Task: estimate the ωB97X-D3(BJ) result for RuO(OH)F3 + H2O → RuO(OH)2F2 + HF (gas-phase protonolysis).
Answer: d(Ru–O) of the new bond in the first product 1.84 Å, Mayer bond order (MBO) of the newly formed Ru–O bond in the first product 1.01, Hirshfeld atomic charge of ruthenium in product 1 0.94 e, H-F bond length in the second product (bond formed by the reaction) 0.93 Å and H-F Mayer BO (bond formed, product 2) 0.97